Calculated properties

When the CHCCCO adsorbate on Ir(100) is calculated with rev-vdW-DF2, the shortest bond from adsorbate C to surface Ir is 2.08 Å, the C-H bond length within the adsorbate is 1.10 Å, the longest C-C bond length within the adsorbate is 1.49 Å and the C-O bond length within the adsorbate is 1.21 Å.